Simulation summary

Q: What does PBEsol give for LiSbTe2 [P-3m1]?
A: The lowest zone-centre optic mode frequency (negative when imaginary) is 73.50 1/cm.

Task: estimate the MACE-MPA-0 (machine-learned potential) result for SnPbSi₆ [R3m, no. 160].
Answer: lowest zone-centre optic mode frequency (negative when imaginary) 62.09 1/cm